Calculated properties

At the DFT (r2SCAN) level, an O atom (bonded to 2 In and 2 Zn; to 2 In and 1 Zn without the defect; 2.61 Å from the defect) at interstitial H (charge -1; as H on metal; nearest metals Zn at 1.7 Å, Zn at 1.9 Å, In at 2.3 Å, Ga at 2.4 Å and Zn at 3.1 Å) in amorphous indium gallium zinc oxide with an atomic ratio of In:Ga:Zn = 5:1:3 (remark: such values missed their lab check; a learned potential made the glass; usually not the lowest form at this charge) shows an oxygen-17 quadrupolar coupling C_Q of 3.88 MHz and a quadrupole asymmetry parameter η of 0.55.
At the r2SCAN on HSE06 geometries level, the yttrium–tantalum complex (Y_{Zr}–Ta_{Zr}) in baddeleyite (zirconium oxide) (+1 charge state, S = 1/2, symmetry close to C1) shows a spin population summed over all O atoms of 1.05 electrons, a spin population summed over all Ta atoms of 0.00 electrons, a spin population summed over all Y atoms of -0.01 electrons and a spin population summed over all Zr atoms of -0.05 electrons.
At the hybrid DFT (HSE06) level, the nitrogen–hafnium complex (N_{O}–Hf_{In}) in bixbyite indium sesquioxide (lowest-energy configuration for each charge state) (remark: the pair may not be bound; the supercell may bias an open shell's anisotropy; a charge isn't stable at this strain; not checked against measurements) shows a change in defect formation energy at -2% biaxial strain in the (001) plane, most favorable orientation, charge state +1, Fermi level at the VBM of 26 meV, a change in defect formation energy at +2% biaxial strain in the (001) plane, most favorable orientation, charge state +1, Fermi level at the VBM of -57 meV and a formation enthalpy change of the defect in charge state +1 with uniaxial loading along [110] to -1% strain, preferred orientation, Fermi energy at the valence-band edge of 4 meV.
At the DFT (PBEsol) level, Pt on Ga's site in ZnInGaO4 in R3m (ordered model, charge -1, Pt relaxed off the site) (remark: its small supercell probably lowers the symmetry) shows an on-site spring constant k_min of platinum in the most compliant direction of 10.6 eV/Å², an intermediate principal value of the onsite force-constant tensor Φii of the platinum atom of 31.2 eV/Å² and a maximum principal value of the onsite force-constant tensor Φii of the platinum atom of 35.5 eV/Å².
According to ωB97M(2) with measured sublimation enthalpies and rev-vdW-DF2's formation energy of the solid, the conversion of TiI4(g) + 6 SiH3Cl(g) into TiSi2(s) + SiI4(g) + 3 SiH2Cl2(g) + 6 H2(g) (remark: the same calculation in ωB97M-V missed its lab check) has a change in enthalpy on reaction, ΔH, at 298 K of -0.72 eV.
At the r2SCAN+rVV10 level, clean monoclinic HfO2(001) substrate after CF4 adsorption (molecular adsorbate, areal density 0.95 nm⁻²) (remark: the surface is metastable, as it has a lower form) shows an adsorbate charge state from Bader charge analysis (net charge, electron gain negative) of -0.02 e and a vacuum level shift ΔE_vac due to adsorption of -0.40 eV.
According to B2GP-PLYP-D3(BJ)//ωB97X-D3(BJ), the gas-phase dissociative ionization e⁻ + SePh2 → SePh + Ph⁺ + 2 e⁻ (remark: not checked against measurements) has a minimum energy thermochemically required for the reaction at 0 K of 11.34 eV.
According to r2SCAN on r2SCAN+rVV10 geometries, a freestanding ZrO2 membrane with (101) faces and 6 cation layers, derived from the tetragonal P42/nmc polymorph (indexed on a 3.6 × 3.6 × 5.2 Å cell, with 2 H2O taken up on each face, doped with 2 Y for Zr and 1 O vacancy per 45 Å² cell, dopants in the outermost cation layer) (remark: not checked against measurements) has an E_sol (from bixbyite Y2O3, releasing m-ZrO2) of -0.609 eV per Y.
According to r2SCAN-D4//ωB97X-D3(BJ), the gas-phase protolysis Pt(CH3)2(cod) + (CH3)3CNH2 → Pt((CH3)3CNH)(CH3)(cod) + CH4 (cod: 1,5-cyclooctadiene) (remark: the same calculation in ωB97M-V missed its lab check on activation energies) has an enthalpy of the singlet transition state relative to the separated reactants at 298 K of 145.9 kJ mol⁻¹.
According to DFT (PBEsol), wurtzite Zn0.67Mg0.33O with 4.17% uncompensated vacancies on the oxygen sublattice (unstressed, one Zn32Mg16O46 SQS, uniform polarity inversion across the flat-layer hexagonal state) (remark: not checked against measurements) has a ferroelectric switching energy barrier of 64.7 meV per formula unit, an energy difference between the reversed and initial states at fixed dopant positions of -0.2 meV per formula unit and a spontaneous polarisation along c, taken as half the switched charge of 83.0 μC cm⁻².
At the rev-vdW-DF2 level, CHCHCH* dissociation into C2H2* and CH* on Rh(100) (remark: this method missed its lab check) shows an activation barrier relative to the adsorbed reactant of 0.88 eV.
According to PBE0-D3(BJ)//ωB97X-D3(BJ), the reactant complex of the gas-phase protolysis Al(CH3CH(CH3)O)(CH3)2 + CH3OH → Al(CH3CH(CH3)O)(CH3O)(CH3) + CH4 (singlet state) (remark: not checked against measurements) has an enthalpy minus the summed enthalpies of the isolated reactants, all at 298 K of -81.2 kJ mol⁻¹.